Calculated properties

MACE-MPA-0 (machine-learned potential) gives Mg₂TiSiO₆ (R3) a min. optical phonon freq. at Γ (imag. as negative) of 218.1 cm-1. PET-OMat-S (machine-learned potential) predicts that Sr₂VTaO₆ (P4/mmm) has a min. optical phonon freq. at Γ (imag. as negative) of -95.11 cm-1. PET-MAD-S 1.6 (machine-learned potential) predicts that GaInAsSb (P3m1) has a min. optical phonon freq. at Γ (imag. as negative) of 47.55 cm-1. DFT-PBEsol predicts that beta-Sn₃N₄ has a min. optical phonon freq. at Γ (imag. as negative) of 33.74 cm-1. DFT-PBEsol predicts that elpasolite Cs₂AgSbCl₆ (+1.8% shear, axes [110] and [001]) has a min. optical phonon freq. at Γ (imag. as negative) of 12.45 cm-1, a mean electronic dielectric constant ε_∞ of 4.845 and a direction-averaged n(0) of 2.201. DFT-r2SCAN predicts that ScAlN2 (P4/mmm) has a min. optical phonon freq. at Γ (imag. as negative) of 157.4 cm-1. DFT-PBEsol predicts that Cu4NH (P-43m) (-1.2% biaxial strain in the (001) plane) has a min. optical phonon freq. at Γ (imag. as negative) of 65.15 cm-1. DFT-PBE gives Pb₂HfZrO₆ (Fm3̄m) a min. optical phonon freq. at Γ (imag. as negative) of -167.1 cm-1. SevenNet-l3i5 (machine-learned potential) gives WMoAl₄ (F222) a min. optical phonon freq. at Γ (imag. as negative) of -64.12 cm-1. DFT-PBE gives a 2D slab of NbSSe (ε_biax = +3% in plane) a min. optical phonon freq. at Γ (imag. as negative) of 137.1 cm-1. DFT (LDA) gives W₂ReO₉ (Cmmm) a min. optical phonon freq. at Γ (imag. as negative) of 30.18 cm-1. MACE-MPA-0 (machine-learned potential) gives Sr2SnRuO6 (I4/m) a min. optical phonon freq. at Γ (imag. as negative) of -70.82 cm-1. GFN1-xTB (tight binding) gives TiN (+1.5% biaxial strain parallel to (001), zero out-of-plane strain) a min. optical phonon freq. at Γ (imag. as negative) of 246.0 cm-1. PET-OMat-S (machine-learned potential) predicts that ScAl2N3 (P3m1) (on the lattice of GaAl2N3) has a min. optical phonon freq. at Γ (imag. as negative) of 117.4 cm-1. DFT (LDA) gives B₂NP (P6̄m2) a min. optical phonon freq. at Γ (imag. as negative) of -239.2 cm-1. EAM (force field) predicts that Co₂NiCu₂ (Imm2) has a min. optical phonon freq. at Γ (imag. as negative) of 99.75 cm-1. PET-OMAD-S (machine-learned potential) predicts that CdPbS₂ (R3m) has a min. optical phonon freq. at Γ (imag. as negative) of 18.28 cm-1. DFT-PBE gives Sn₂GeC (Pmm2) a min. optical phonon freq. at Γ (imag. as negative) of 74.39 cm-1. PET-OMAD-S (machine-learned potential) predicts that GaAl₅N₅P (P3m1) has a min. optical phonon freq. at Γ (imag. as negative) of 78.10 cm-1. MACE-MPA-0 (machine-learned potential) predicts that Cs2NaLaCl6 (P4/mmm) has a min. optical phonon freq. at Γ (imag. as negative) of -38.99 cm-1. PET-OMat-S (machine-learned potential) predicts that SiSn (R3̄m) (+2% biaxial strain parallel to (112̄0), zero out-of-plane strain) has a min. optical phonon freq. at Γ (imag. as negative) of 53.76 cm-1. DFT-PBE predicts that ZnTiCO (R3m) ((101̄0) biaxial strain, ε = +1.5%) has a min. optical phonon freq. at Γ (imag. as negative) of 133.1 cm-1. DFT-PBEsol gives SiGe3 (P-4m2) a min. optical phonon freq. at Γ (imag. as negative) of 81.66 cm-1. PBE+D3(BJ) gives Al₂AsP (P6̄m2) a min. optical phonon freq. at Γ (imag. as negative) of -150.5 cm-1.